First-principles data

When Ba3Pt4Sn4 (space group I-43m) is calculated with r²SCAN, the Poisson's ratio (Hill average) is 0.412.

We ran GGA-PBEsol on cubic Ti₃Pt (space group Pm-3n, #223) and found that its Poisson's ratio (Hill average) is 0.334, its longitudinal speed of sound in a polycrystal is 5.329 km/s, its transverse speed of sound in a polycrystal is 2.663 km/s and its elastic Debye temperature is 357.0 K.

We ran GGA-PBEsol on cubic Sc₂Rh₆B (space group Fm-3m, #225) and found that its Poisson's ratio (Hill average) is 0.297, its longitudinal speed of sound in a polycrystal is 6.110 km/s, its transverse speed of sound in a polycrystal is 3.282 km/s and its elastic Debye temperature is 455.0 K.

We ran GGA-PBEsol on cubic CsKSiF₆ (space group F-43m, #216) (remark: doubtful) and found that its Poisson's ratio (Hill average) is 0.358, its transverse speed of sound in a polycrystal is 1.352 km/s and its elastic Debye temperature is 174.8 K.

We ran r²SCAN on orthorhombic Fe₂BiSbO₈ (space group Immm, #71) (remark: not the ground state) and found that its Poisson's ratio (Hill average) is 0.301, its longitudinal speed of sound in a polycrystal is 6.678 km/s, its transverse speed of sound in a polycrystal is 3.565 km/s and its elastic Debye temperature is 523.9 K.

We ran HSE12 on cubic Cu₆InO₈ (space group Fm-3m, #225) and found that its Poisson's ratio (Hill average) is 0.376.

We ran r²SCAN on cubic SrAuBi (space group F-43m, #216) and found that its Poisson's ratio (Hill average) is 0.340, its longitudinal speed of sound in a polycrystal is 2.854 km/s, its transverse speed of sound in a polycrystal is 1.406 km/s and its elastic Debye temperature is 150.8 K.

We ran r²SCAN on tetragonal CdCoO₂ (space group P4/mmm, #123) and found that its Poisson's ratio (Hill average) is 0.333, its longitudinal speed of sound in a polycrystal is 5.801 km/s, its transverse speed of sound in a polycrystal is 2.903 km/s and its elastic Debye temperature is 428.2 K.

We ran GGA-PBEsol on orthorhombic Hf₃Zr₂MnGaSb₂ (space group Amm2, #38) and found that its Poisson's ratio (Hill average) is 0.321, its longitudinal speed of sound in a polycrystal is 4.172 km/s, its transverse speed of sound in a polycrystal is 2.141 km/s and its elastic Debye temperature is 260.9 K.

When Mo3Ni (space group Pm-3n) is calculated with PET-OMat-S (machine-learned potential), the Poisson's ratio (Hill average) is 0.341, the longitudinal speed of sound in a polycrystal is 5.954 km/s, the transverse speed of sound in a polycrystal is 2.928 km/s and the elastic Debye temperature is 401.3 K.

We ran GGA-PBEsol on orthorhombic Pt₂Co₃Cu₃ (space group C222, #21) and found that its Poisson's ratio (Hill average) is 0.335, its longitudinal speed of sound in a polycrystal is 4.944 km/s, its transverse speed of sound in a polycrystal is 2.466 km/s and its elastic Debye temperature is 359.1 K.

When Ra2TlTaO6 (space group Fm-3m) is calculated with GGA-PBEsol, the Poisson's ratio (Hill average) is 0.300, the longitudinal speed of sound in a polycrystal is 4.685 km/s, the transverse speed of sound in a polycrystal is 2.503 km/s and the elastic Debye temperature is 335.9 K.